Computed values

Ba3O2(O2) (No. 44) was studied in r2SCAN, where its heat of formation equals -2.46 eV per atom.
r-boron monosulfide was studied in r2SCAN+rVV10, where its volume per atom equals 13.7 Å3/atom.
Y2IrBr2 (P63/mmc) was studied in vdW-DF3-opt2, where its magnetic moment per atom equals 0.00 μB/atom.
Within r2SCAN, TiNbC2 (No. 166) is found to have a volume per atom of 10.7 Å3/atom.
HgGaBSe4 (No. 82) was studied in r2SCAN+rVV10, where its magnetic moment per atom equals 0.00 μB/atom.
YIrP (No. 62) was studied in r2SCAN, where its magnetic moment per atom equals 0.00 μB/atom.
Li2HgAl (F-43m) was studied in PBEsol, where its crystallographic density Dx equals 6.26 g cm⁻³ and its DOS at the Fermi level equals 0.24 per eV per atom.
Li3IrPd2 (No. 187) was studied in PBEsol, where its volume per atom equals 13.3 Å3/atom.
Within r2SCAN, Li2As (No. 190) is found to have a magnetic moment per atom of 0.00 μB/atom.
Rb2NaInF6 (Fm-3m) was studied in r2SCAN, where its ε(0) equals 7.4.
hafnium nitride iodide (No. 59) was studied in r2SCAN+D4, where its ε(0) equals 14.2.
PtHfSe2S2 (No. 166) was studied in r2SCAN+D4, where its magnetic moment per atom equals 0.00 μB/atom.
Within HSE06+D3, LiBa(CO3)F (P-6c2) is found to have a magnetic moment per atom of 0.00 μB/atom.
AuAsTe (No. 29) was studied in r2SCAN+D4, where its crystallographic density Dx equals 8.45 g cm⁻³ and its E_compound − E_competing phases equals 28 meV per atom.
Ag2PdCl6 (P-31m) was studied in r2SCAN, where its largest principal effective mass of holes equals 1.41 mₑ, its vertical energy spacing from the valence band edge to the next band below equals 0.24 eV, its highest conduction- or valence-band effective mass m* in any direction equals 1.41 mₑ and its DOS effective mass (electron or hole, whichever is larger) equals 2.73 mₑ.
Within r2SCAN, TaPtGe (No. 62) is found to have a magnetic moment per atom of 0.00 μB/atom.